compound; functional; length of the Pb-N bond to the dissociating ligand before dissociation [Å]; total WMBO to the leaving ligand; k_rel (relaxed force constant) of the bond undergoing dissociation [N/m]; QTAIM charge of the leaving ligand in the reactant [e]; electronic dissociation energy with fragments kept at their geometries in the reactant [kJ mol⁻¹]
gas-phase reaction Pb(NEt2)2 → Pb(NEt2) + NEt2; PBE0-D3(BJ); 2.158; 0.94; 214; -0.51; 219